Au2 Mg4 Sn1(10-11) surface [R-3m], 11.9-Å-thick slab; r²SCAN+SOC; density of electronic states g(E) within roughly 0.2 eV on either side of the Fermi level: 0.330 states/eV per atom
Mn1 Pd1 Si2 Y1 [I-4m2]; hybrid DFT (HSE06); density of electronic states g(E) within roughly 0.2 eV on either side of the Fermi level: 0.356 states/eV per atom
Heusler NbNi2Ga(110) surface, 8.4-Å-thick slab; DFT (r2SCAN); density of electronic states g(E) within roughly 0.2 eV on either side of the Fermi level: 0.715 states/eV per atom
Fe1 Ti4(100) surface [I4/m], 3.5-Å-thick slab; DFT (r2SCAN); density of electronic states g(E) within roughly 0.2 eV on either side of the Fermi level: 1.085 states/eV per atom
Co1 Rh4(001) surface [C2/m], 11.2-Å-thick slab; DFT (PBEsol); density of electronic states g(E) within roughly 0.2 eV on either side of the Fermi level: 1.621 states/eV per atom; spin polarisation near the Fermi level: -8.91 %; max. atomic spin moment ms: 1.565 Bohr magnetons
fcc RuH(110) surface, 8.4-Å-thick slab; DFT (r2SCAN); density of electronic states g(E) within roughly 0.2 eV on either side of the Fermi level: 0.592 states/eV per atom
In1 La2 Rh2(100) surface [P4/mbm], 7.6-Å-thick slab; DFT (r2SCAN); density of electronic states g(E) within roughly 0.2 eV on either side of the Fermi level: 0.436 states/eV per atom
Pd2 Si1 Y1(10-10) surface [P6_3/mmc], 7.3-Å-thick slab; AM05; density of electronic states g(E) within roughly 0.2 eV on either side of the Fermi level: 0.766 states/eV per atom
Ag5 Bi1 Te6(010) surface [C2/m], 18.6-Å-thick slab; SCAN+rVV10; density of electronic states g(E) within roughly 0.2 eV on either side of the Fermi level: 0.545 states/eV per atom
TiAgAl2 [I-4m2], (100) surface, 9.7 Å film; DFT (PBEsol); density of electronic states g(E) within roughly 0.2 eV on either side of the Fermi level: 0.972 states/eV per atom
V1 W3 [Fm-3m]; mBEEF; density of electronic states g(E) within roughly 0.2 eV on either side of the Fermi level: 0.416 states/eV per atom; mean magnitude of the group velocity on the Fermi surface: 7.247 10⁵ m/s
Ag4 Zr1, (110)-cut slab, thickness ≈ 14 Å, indexed as {210} in the underlying cubic cell, Zn substituted for the outermost Ag; DFT (PBEsol); density of electronic states g(E) within roughly 0.2 eV on either side of the Fermi level: 0.340 states/eV per atom
Mn2 Te3 [P6_3/mcm]; DFT (LDA); density of electronic states g(E) within roughly 0.2 eV on either side of the Fermi level: 0.940 states/eV per atom; spin polarisation near the Fermi level: -19.83 %; max. atomic spin moment ms: 2.923 Bohr magnetons
Cr2 Mo1(10-10) surface [P6_3/mmc], 12.4-Å-thick slab; DFT (r2SCAN); density of electronic states g(E) within roughly 0.2 eV on either side of the Fermi level: 1.163 states/eV per atom
Ni1 Ru1 Y2 [Fm-3m]; vdW-DF3-opt2; density of electronic states g(E) within roughly 0.2 eV on either side of the Fermi level: 0.572 states/eV per atom; mean magnitude of the group velocity on the Fermi surface: 3.952 10⁵ m/s
PtTe5 [P2/m], (100) surface, 20.4 Å film; DFT (PBEsol); density of electronic states g(E) within roughly 0.2 eV on either side of the Fermi level: 0.456 states/eV per atom